Within HISS, Ta3NbS8 (space group #71) (remark: doubtful: the cell and its end members may not have kept one structure) is found to have a ΔE_mix vs. P42/mnm NbS2 and P42/mnm TaS2 of -3.219 meV per atom. TaNb3S8 (space group #71) was studied in PET-OMAD-S (machine-learned potential) (remark: doubtful: the cell and its end members may not have kept one structure), where its ΔE_mix vs. P42/mnm NbS2 and P42/mnm TaS2 equals -2.789 meV per atom.